* V3Cr3Ge2 (space group R32), +1.6% biaxial strain in the (0001) plane, other dimensions held: PET-OMat-S (machine-learned potential) total energy per atom referenced to zero strain 9.118 meV/atom, mean biaxial stress (tension positive) 6.921 GPa
* CuCN (space group P6mm), lattice parameters set to AuCN values: r²SCAN harmonic average of the effective mass of holes over crystal directions 2.756 m0
* C7H5Br2NO2 (space group P-1), uniaxially strained by -3% along [001], zero transverse strain: r²SCAN+D3(BJ) (remark: doubtful) average electron effective mass 5.17 m0
* CdZnS2 (space group Pna2_1): PBEsol+D3(BJ) (remark: doubtful: it includes the strain energy of another functional's geometry) heat of formation -0.75 eV per atom
* TiCo8 (space group I4/mmm), -0.8% axial strain in the [001] direction: GGA-PBEsol strain averaged over the two transverse directions 0.308 %
* SrCa3Mg4 (space group P4/mmm): r²SCAN min. optical phonon freq. at Γ (imag. as negative) 50.31 cm-1
* Ba3RhC3N3 (space group P6_3/m), at 8 gigapascals: HSE calculated minimum direct band gap 1.847 eV
* SrCd2Cl6 (space group C2/m): r²SCAN cell volume per atom 28.9 Å³/atom
* CsGeS3 (space group P-1): PBE0 calculated minimum direct band gap 3.372 eV
* Fe4CoPd3B4 (space group Amm2), lattice parameters set to Fe4CoNi3B4 values: r²SCAN electronic density of states near the Fermi level (within about 0.4 eV) 0.449 states/eV per atom, spin polarization near the Fermi level -36.75 %, largest atomic spin magnetic moment 2.714 μ_B
* In6AlGaAs8 (space group Amm2): GGA-PBEsol heat of formation -0.23 eV per atom
* Mg5HgSTe5 (space group Pmm2): GGA-PBEsol harmonic average of the effective mass of holes over crystal directions 0.427 m0